At the r2SCAN+U level, MgNiO3 (space group #148) (at 300 K) shows a κL along a in a single 100 nm grain of 16 W m⁻¹ K⁻¹, a b-axis κph within one 100 nm crystallite of 16 W m⁻¹ K⁻¹ and a phonon thermal conductivity in the c direction inside one 100 nm grain of 10 W m⁻¹ K⁻¹.